Calculated properties

Q: What does HSE06 give for monoclinic Sr$_{2}$PbB$_{3}$P$_{3}$O$_{15}$ (C2) (uniaxial strain ∥ [100]: +3%)?
A: The calculated electronic band gap is 6.6 eV.

Task: estimate the PBEsol result for V2PdSi2 (P4/mbm) (-2.25% biaxial strain in the (001) plane).
Answer: volume 13 Å³ per atom

Task: estimate the PET-OMat-S (machine-learned potential) result for Ca2TaO3 (Immm).
Answer: volume 12 Å³ per atom

Q: What does HSE06 give for orthorhombic LaZnGa (Imm2) (remark: doubtful: it includes the strain energy of another functional's geometry)?
A: The formation energy is -0.6 eV per atom.

Q: What does mBEEF give for tetragonal BaPbTa$_{2}$O$_{6}$ (P4/mmm)?
A: The N(E) within ~0.2 eV of E$_{F}$ is 0.330 states/eV per atom.

Q: What does PBEsol give for low cristobalite (SiO$_{2}$) (+4.5% shear, axes [001] and [110])?
A: The harmonic mean of the directional hole effective masses is 1.808 m0, the E$_{strain}$ is 6.711 meV atom⁻¹ and the shear stress τ is 3.194 GPa.

Q: What does MACE-MPA-0 (machine-learned potential) give for Zr3TiS8 (P-43m)?
A: The volume is 20 Å³ per atom.

Task: estimate the TM result for trigonal Ge$_{2}$Ga$_{2}$Te$_{5}$ (P$\bar{3}$m1).
Answer: N(E) within ~0.2 eV of E$_{F}$ 0.347 states/eV per atom